Simulation summary

1. the gas-phase ion-pair formation e⁻ + AlMe(NHtBu) → Al(NHtBu)⁺ + CH3⁻ + e⁻: B2GP-PLYP-D3(BJ)//ωB97X-D3(BJ) (remark: not checked against measurements) thermochemical threshold energy at 0 K 9.45 eV
2. gas-phase electron-impact dissociative ionization CuCl(OH$_2$) + e⁻ → Cl⁺ + Cu(OH$_2$) + 2e⁻: CCSD(T)//ωB97X-D3(BJ) (remark: not checked against measurements) thermochemical threshold energy at 0 K 17.73 eV
3. amorphous In-Ga-Zn-O (In:Ga:Zn = 10:1:1), O atom (bonded to 2 In and 1 Ga; 3.60 Å from the defect) at an O vacancy holding one H (charge +1; as H on metal; the missing O was bonded to 3 In; nearest metals In at 2.1 Å, In at 2.2 Å, In at 2.3 Å, In at 3.5 Å and In at 3.8 Å): DFT (r2SCAN) (remark: such values missed their lab check; a learned potential made the glass) quadrupole coupling C_Q of ¹⁷O 5.47 MHz, field-gradient asymmetry η 0.69
4. amorphous Ga-Zn oxide (Ga:Zn = 1:5), 10 non-hydroxyl O atoms (those within 4 Å of the defect) at interstitial H (charge -1; as a hydroxyl; nearest metals Zn at 2.4 Å, Zn at 2.4 Å, Zn at 2.6 Å, Zn at 2.6 Å and Zn at 3.3 Å): DFT (r2SCAN) (remark: not checked against measurements; a learned potential made the glass; it may ionize in a larger cell; metals trap two of the electrons, and in HSE06 such forms are almost never as stable as charge +1; includes a lasting rearrangement of the glass; without the cell's charged background, about 0.2 eV higher per unit of positive charge) mean initial-state O 1s binding-energy shift (relative to the same atoms without the defect) -0.12 eV